GGA-PBEsol run on NaMg4LaP4 in P2/m finished: P-site bond length averaged over the 7 nearest neighbours = 2.782 Å